Calculated properties

| Formula | Symmetry | Case | Theory | Remark | Result |
|---|---|---|---|---|---|
| silicon carbide | P63mc, #186 | interstitial helium atom at a (0001) single Shockley fault (1SSF) with (4,2) stacking, 6H polytype, Zhdanov symbol read towards the Si-terminated face, charge state q = 0 | PBEsol on r²SCAN geometries | not checked against measurements | segregation energy (on the lowest site in or beside the fault, negative if bound) 0.000 eV |
| ruthenium | Fm-3m, #225 | Ca_Ru at the (111) intrinsic stacking fault | RPBE on rescaled r²SCAN geometries (VASP) | not checked against measurements; the reference site may not be converged | segregation energy (on the site nearest the fault plane, negative if bound) 0.822 eV; segregation energy (on the lowest site near the fault, negative if bound) -0.121 eV |